Within HSE06+D3(BJ), interstitial O near the interface of amorphous HfO2 on monolayer MoS2 (0.1 Å into the monolayer MoS2 from interface 1, bonded to 1 S at charge 0, bonded to 1 H + 1 Hf at charge -2) (remark: one site in one model; a metastable level; the defect moves or rebonds away from this site; this method missed its lab check) is found to have a (-1/-2) charge transition level above the VBM of monolayer MoS2 of 1.09 eV, an EC − ε(-1/-2) for monolayer MoS2 of 1.03 eV, an Et − Ev (-1/-2), a-HfO2 of 1.91 eV and a (-1/-2) charge transition level below the CBM of amorphous HfO2 of 3.64 eV.